Simulation summary

We ran r2SCAN on BaCdCu2P2 (P-3m1) and found that its ρ is 6.256 g/cc, its mean distance to the closest neighbouring atom is 2.595 Å and its a-axis length is 4.094 Å.
When W<sub>4</sub>VNb<sub>3</sub>Zr<sub>4</sub> (P2/m) is calculated with r2SCAN, the ρ is 10.51 g/cc, the mean distance to the closest neighbouring atom is 2.834 Å, the a-axis length is 5.473 Å, the lattice parameter b is 5.376 Å, the c-axis lattice parameter is 7.678 Å and the interaxial angle β in the conventional cell is 90.52 °.
We ran r2SCAN on Zr4Ge2CN (P-3m1) and found that its ρ is 6.872 g/cc, its mean distance to the closest neighbouring atom is 2.437 Å, its a-axis length is 3.312 Å, its c-axis lattice parameter is 13.64 Å and its ⟨d<sub>NN</sub>⟩ (Ge site, 12-fold coordination) is 3.092 Å.
We ran r2SCAN on Al<sub>2</sub>PtFe (P4/mmm) and found that its ρ is 9.921 g/cc, its mean distance to the closest neighbouring atom is 2.508 Å, its a-axis length is 2.955 Å, its c-axis lattice parameter is 5.844 Å and its ⟨d<sub>NN</sub>⟩ (Pt site, 14-fold coordination) is 2.771 Å.